Calculated properties

With r2SCAN+rVV10, we obtain for ordered CeSiI0.5Br0.5 in P3m1 a total magnetic moment per atom of 0.00 μB/atom.
Calculations on AcAgOSe in P4/nmm with DFT (r2SCAN) yield a Vzz at the Ag nucleus of -1.30 ×10²¹ V/m², an asymmetry parameter of the electric field gradient at Ag of 0.00, a Vzz at the Ac nucleus of 22.7 ×10²¹ V/m², an asymmetry parameter of the electric field gradient at Ac of 0.00, a Vzz at the O nucleus of 0.40 ×10²¹ V/m² and an asymmetry parameter of the electric field gradient at O of 0.00.
Calculations on Li6RuH8 in Fm-3m with DFT (r2SCAN) yield an enthalpy of formation of -0.47 eV atom⁻¹.
With r2SCAN+rVV10, we obtain for Ho4Sb3 in I-43d a mean Bader effective charge QB of Ho of 1.39 e and a mean Bader effective charge QB of Sb of -1.86 e.
With r2SCAN+rVV10 shifted to the HSE06 gap, we obtain for C6H14O2S2 in P-1 a threshold energy for direct absorption of 1 per micrometer of 5.84 eV, a theoretical absorption threshold measured from the band-gap energy of 0.21 eV, a threshold energy for direct absorption of 10 per micrometer of 6.37 eV, a direct-transition absorption coefficient α(589 nm) of 0.00 per μm and an ideal PCE at 0.5 μm absorber thickness (direct transitions only) of 0.0 %.
Calculations on KCoCdH6 in P312 with DFT (r2SCAN) yield an average volume per atom of 12.0 A^3/atom.
Calculations on Y2MgPd in P4/mmm with DFT (r2SCAN) yield a hyperbolic window width of 0.00 eV and a mean imaginary part of the interband dielectric function from 800 to 2500 nm of 35.
Calculations on RuCuZnGa in Pmmm with DFT (r2SCAN) yield a Vzz at the Ga nucleus of 7.23 ×10²¹ V/m², an asymmetry parameter of the electric field gradient at Ga of 0.92, a magnitude of CQ(Ga) of 29.9 MHz and a highest ν_NQR(Ga) of 16.9 MHz.
Calculations on Sc6GeSi2S3 in C2/m with DFT (r2SCAN) yield a Si 3p PDOS per atom integrated over occupied states of 3.3, an occupied Si 3p band center relative to the Fermi level of -1.76 eV, a S 3p PDOS per atom integrated over occupied states of 4.8 and an occupied S 3p band center relative to the Fermi level of -4.68 eV.
With DFT (r2SCAN), we obtain for Mg2Pt6B in P4/mmm a mean Bader effective charge QB of Mg of 1.67 e, a mean Bader effective charge QB of Pt of -0.62 e and a mean Bader effective charge QB of B of 0.41 e.
With r2SCAN+SOC, we obtain for Cd2SnAs4 in Pnma a magnitude of the valence-band spin splitting of 0.00 meV, a valence-band linear Rashba/Dresselhaus spin-splitting coefficient of 0.00 eV Å, a conduction-band spin splitting of 0.00 meV and a coefficient α of the linear-in-k spin splitting in the conduction band of 0.00 eV Å.
With DFT (r2SCAN), we obtain for Zr4Ni3As8 in P-4m2 a D(EF) of 0.28 per eV per atom.